Computed values

crystal	space group	system	method	a-axis lattice constant [angstrom]	lattice parameter b [angstrom]	lattice parameter c [angstrom]	mass per unit volume [g/cc]	average nearest-neighbor distance [angstrom]	smallest first-neighbour distance of nickel [angstrom]
Mg4Ni3	C2/m	-3% biaxial strain in the (001) plane	PBEsol	9.557	4.083	6.124	4.179	2.473	2.355